First-principles data

Calculations on a cobalt vacancy (V_Co) in Ta4Co5As5 (I-4, No. 82) (at (x, y, z) = (0.11, 0.71, 0.49), Wyckoff 8g) with HSE06 hybrid DFT yield a double donor level (2+/+) above Ev of 0.82 eV and a double donor level (2+/+) below Ec of 1.06 eV. Calculations on the (010) surface plane of wurtzite-derived CdGeN2 (top layer N, then CdGe) with r2SCAN meta-GGA yield an E_surf of 1.6 J/m2. Calculations on an interstitial hydrogen atom (H_i) in YB3O6 (Ibam, No. 72) with r2SCAN with HSE06 band edges (remark: further charges may be stable) yield a transition level (+/-) above Ev of 3.52 eV and a transition level (+/-) below Ec of 3.41 eV. With r2SCAN with HSE06 band edges, we obtain for an oxygen vacancy (Vac_O) in CaZrV2O8 (I-4m2, No. 119) (8i Wyckoff site with reduced coordinates (0.32, 0, 0.06)) (remark: further charges may be stable) an E_ZPL (hole capture, initial charge +1) of 3.03 eV, a relaxation energy for hole capture in charge state +1 of 0.96 eV, an average phonon energy for hole capture in charge state +1 of 77 meV, a lower bound on the electron–phonon coupling strength (Huang–Rhys S) for hole capture at defect charge +1 of 12.5, a classical barrier for nonradiative hole capture in charge state +1 of 1.11 eV and a luminescence band maximum for radiative capture of a hole by the defect with charge +1 of 2.07 eV.